DFT results

[HSE06 (partly with r2SCAN force constants) + T-matrix and Boltzmann transport] cubic GaAs, interstitial Fe atom (Fe_i), charge q = 0, 2S = 2, n_def = 1×10²⁰ cm⁻³, T = 300 K, BTE-RTA (remark: the same calculation in r2SCAN missed its lab check; leaves out scattering by the defect's spin or reorientation): phonon frequency f_50 at 50% of the accumulated κ_ph = 1.5 THz, phonon mean free path at 50% cumulative thermal conductivity = 220 nm
[r2SCAN + T-matrix and Boltzmann transport] 4H-SiC, O incorporated on the C sublattice (O_C), 4H stacking, hexagonal C position, Q = +1, 1 unpaired electron per defect, N_def = 1·10²⁰ cm⁻³, RTA solution at 300 K without free-carrier scattering (remark: this method missed its lab check on dopants that give free carriers; the defect's scattering is probably a little low; leaves out scattering by the defect's spin or reorientation): phonon frequency f_50 at 50% of the accumulated κ_ph = 2.7 THz, phonon mean free path at 50% cumulative thermal conductivity = 1300 nm